First-principles data

1. ZnInGaO4 [#160], Mg_{Ga}: the study of a defect (r2SCAN, along one configuration coordinate) full width at half maximum of the defect emission at 300 K 0.52 eV, total Huang-Rhys (HR) factor of the defect centre 11.9
2. CuMgVO4 [#63]: r2SCAN meta-GGA ρ 4.39 g cm⁻³, signed distance to the hull of all other phases (positive above) 19 meV atom⁻¹, cohesive energy (E_coh) 5.37 eV per atom
3. Sr5Pb3 [#140], temperature: 300, doping: 20: r2SCAN with spin-orbit coupling conductivity effective mass at an electron concentration of 10²⁰ cm⁻³ and 300 K 0.87 m_0, transport effective mass of holes for p = 10²⁰ cm⁻³ at 300 K 1.56 m_0
4. ordered Ba1.5Sr0.5CaWO6 [#1]: r2SCAN meta-GGA formation energy per atom -3.06 eV per atom